ScIn5B2N8 [P3m1] | LDA | calculated band gap 0.28 eV
intermetallic Ni3Au [No. 139], on the lattice of Ni3Cu | PBEsol | calculated band gap 0.00 eV
HfWAg [P4/nmm] | PBEsol | calculated band gap 0.00 eV
MoOBr2 [No. 12], at 2 GPa | PBEsol+DMFT | calculated band gap 0.00 eV
Pt3Te2 [R32] | PBEsol | calculated band gap 0.00 eV
CI4 [No. 121] | DD-r2SCANH+SOC | calculated band gap 2.91 eV
TaWN (tantalum tungsten nitride) [No. 129] | HSE06 | calculated band gap 0.00 eV
Ga2TaSbO8 [No. 65], at 12 GPa | r2SCAN0 | calculated band gap 4.81 eV
intermetallic Cu3Ga [No. 225], on the lattice of Co3Ga | PBEsol | calculated band gap 0.00 eV
Ca2CoPdZn [Imm2], on the lattice of Ca2IrPdZn | PBEsol+DMFT | calculated band gap 0.00 eV
LiMn3C [Pm-3m] | AM05 | calculated band gap 0.00 eV
Li7TaO6 [R3], +1% biaxial strain in the (10-10) plane | GW (G0W0 from r2SCAN) | calculated band gap 6.98 eV
FrKNaP (francium potassium sodium phosphide) [No. 164] | N12-SX | calculated band gap 0.32 eV
Mn2PtPdNi2 [P4/mmm], at 4 GPa | PBEsol+DMFT | calculated band gap 0.00 eV
Ag2HgGeSe4 [Pmn21], -1% biaxial strain in the (001) plane | HSE06 | calculated band gap 0.61 eV
intermetallic La4In3 [No. 148] | HSE06 | calculated band gap 0.00 eV